With r2SCAN+D3(BJ), we obtain for a V_In⁰ center in AuIn3S8Sn2 in #160 (28-atom cell) an electronic DOS in a window of about ±0.4 eV centered on the Fermi energy of 0.200 states/eV per atom. With r²SCAN, we obtain for a Ni_Co center (3-fold site) in AgCo in #164 (25% Ni) an electronic DOS in a window of about ±0.4 eV centered on the Fermi energy of 0.717 states/eV per atom, a spin polarization near the Fermi level of -62.64 %, a total magnetization of the cell of 6.437 Bohr magnetons and a maximum atom-resolved spin moment of 2.028 Bohr magnetons. With r²SCAN, we obtain for a V_Si⁰ center (site 3 of 4) in GeSi4Sn3 in #156 (32-atom cell) an electronic DOS in a window of about ±0.4 eV centered on the Fermi energy of 0.130 states/eV per atom. Calculations on a V_Ni⁰ center in CuNiRu in #156 (27-atom cell) with r²SCAN yield an electronic DOS in a window of about ±0.4 eV centered on the Fermi energy of 1.150 states/eV per atom. With HSE, we obtain for a Mg_Ru center in ruthenium monoboride (RuB) in #187 (1 in 18) an electronic DOS in a window of about ±0.4 eV centered on the Fermi energy of 0.192 states/eV per atom. With HSE, we obtain for a Te_i⁰ center in Bi2La3Te in #164 (24-atom cell) an electronic DOS in a window of about ±0.4 eV centered on the Fermi energy of 0.253 states/eV per atom. With optB86b-vdW, we obtain for a Hf_Zr center (site 5 of 7) in C4N4TaZr7 in #6 (14.3% Hf) an electronic DOS in a window of about ±0.4 eV centered on the Fermi energy of 0.316 states/eV per atom. With r²SCAN, we obtain for a Pb_Ta center (next to 4 Mo and 4 W) in MoTa4W3 in #47 (1 in 16) an electronic DOS in a window of about ±0.4 eV centered on the Fermi energy of 0.715 states/eV per atom. With GGA-PBEsol, we obtain for a Mo_W⁰ center in Mo2Ru5W in #42 (32-atom cell) an electronic DOS in a window of about ±0.4 eV centered on the Fermi energy of 0.862 states/eV per atom. With DFT-LDA, we obtain for AgIn2 in #225 (remark: doubtful) an electronic DOS in a window of about ±0.4 eV centered on the Fermi energy of 0.344 states/eV per atom. With HSEsol, we obtain for a neutral Nb vacancy (site 1 of 4) in Hf2Nb4CN5 in P3m1 (48-atom cell) an electronic DOS in a window of about ±0.4 eV centered on the Fermi energy of 0.218 states/eV per atom. With r2SCAN+SOC, we obtain for Zr2PtPdAl2 in P-6m2 an electronic DOS in a window of about ±0.4 eV centered on the Fermi energy of 0.614 states/eV per atom. With HSE, we obtain for a V_Al⁰ center (next to 6 Al, 4 Ti and 2 Zr) in Al5Ti2Zr in #12 (32-atom cell) an electronic DOS in a window of about ±0.4 eV centered on the Fermi energy of 0.402 states/eV per atom. Calculations on a Cd_Ga center in GaMg8 in #139 (1 in 8) with HSE yield an electronic DOS in a window of about ±0.4 eV centered on the Fermi energy of 0.344 states/eV per atom. Calculations on a Zn_Al center in AlIn2Sb3 in #36 (1 in 4) with r²SCAN yield an electronic DOS in a window of about ±0.4 eV centered on the Fermi energy of 0.296 states/eV per atom. With GGA-PBEsol, we obtain for a two-dimensional (2D) nanosheet of CNb2SSe an electronic DOS in a window of about ±0.4 eV centered on the Fermi energy of 0.249 states/eV per atom. With r²SCAN, we obtain for Cu2MnS4Sb in #121 an electronic DOS in a window of about ±0.4 eV centered on the Fermi energy of 0.280 states/eV per atom, a spin polarization near the Fermi level of 32.05 % and a maximum atom-resolved spin moment of 4.148 Bohr magnetons. Calculations on Cl substituting for O (site 2 of 6) in SrLa3Ti4O12 in Pmm2 (1 in 24) with GGA-PBEsol yield an electronic DOS in a window of about ±0.4 eV centered on the Fermi energy of 0.419 states/eV per atom. Calculations on a Mo_Cu center in L12 Cu3Pt (1 in 24) with HSE yield an electronic DOS in a window of about ±0.4 eV centered on the Fermi energy of 0.241 states/eV per atom. Calculations on a V_Al⁰ center in AlRu2Ta3 in #123 (24-atom cell) with SOGGA yield an electronic DOS in a window of about ±0.4 eV centered on the Fermi energy of 0.716 states/eV per atom. Calculations on Pb3GeSi4C4Sn4 in C2 with GGA-PBEsol (remark: doubtful: it relaxed to a cell whose proportions differ from the given one's by over 8%) yield an electronic DOS in a window of about ±0.4 eV centered on the Fermi energy of 0.188 states/eV per atom and a mixing energy relative to GeSiCSn and PbSiCSn in the I212121 structure of 25.02 meV/atom. With optB88-vdW, we obtain for a V_Al⁰ center (next to 4 Al, 2 Ir and 6 Pt) in Al3IrPt2 in #139 (24-atom cell) an electronic DOS in a window of about ±0.4 eV centered on the Fermi energy of 0.229 states/eV per atom. Calculations on an Au_i⁰ center in Ag3AuY4 in #123 (32-atom cell) with r²SCAN yield an electronic DOS in a window of about ±0.4 eV centered on the Fermi energy of 0.621 states/eV per atom. Calculations on Hf3VN4 in Pm-3m with PBEsol+SOC (remark: not the ground state) yield an electronic DOS in a window of about ±0.4 eV centered on the Fermi energy of 0.607 states/eV per atom.